Computed values

ordered Sc0.5In0.5N (space group P3m1), -3% strain applied along the [1-100] axis by DFT (PBEsol) → volume 15 Å³ per atom
TiK2Br4Cl2 (space group I4/mmm) by r2SCAN meta-GGA → density 3.198 g/cm³, mean distance to the nearest neighbour 2.694 Å, lattice constant a 7.380 Å, lattice constant c 9.849 Å, mean distance from the K site to its 12 nearest neighbours 3.623 Å